First-principles data

DFT (PBEsol) predicts that the P21/c monoclinic phase of HfO$_{2}$ with Al dopants on 6.25% of cation sites and Ta co-dopants on 6.25% (fully relaxed, single Hf$_{28}$Al$_{2}$Ta$_{2}$O$_{64}$ SQS) (remark: not checked against measurements) has an energy above the polar orthorhombic phase (Pca2_1) of -61.5 meV per formula unit.
r2SCAN+rVV10 gives the nonpolar orthorhombic Pbcn polymorph of HfO$_{2}$ in which Al occupies 12.5% and Ge occupies 6.25% of the metal sites while vacancies on 3.12% of the O sites maintain electroneutrality (fully relaxed, single Hf$_{26}$Al$_{4}$Ge$_{2}$O$_{62}$ SQS) (remark: not checked against measurements; the polar phase is strongly distorted) an energy above the polar orthorhombic phase (Pca2_1) of 5.4 meV per formula unit.
DFT-LDA predicts that Lu-Ta co-doped Pbcn HfO$_{2}$ (3.12 cat.% Lu, 3.12 cat.% Ta) (fully relaxed, single Hf$_{30}$LuTaO$_{64}$ SQS) (remark: not checked against measurements) has an energy above the polar orthorhombic phase (Pca2_1) of 119.5 meV per formula unit.
DFT-LDA predicts that (Lu, Nb):Hf$_{0.5}$Zr$_{0.5}$O$_{2}$, antipolar orthorhombic Pbca, Lu/(all cations) = 12.5%, Nb/(all cations) = 12.5% (fully relaxed, single Hf$_{12}$Zr$_{12}$Lu$_{4}$Nb$_{4}$O$_{64}$ SQS) (remark: not checked against measurements) has an energy above the polar orthorhombic phase (Pca2_1) of -15.3 meV per formula unit.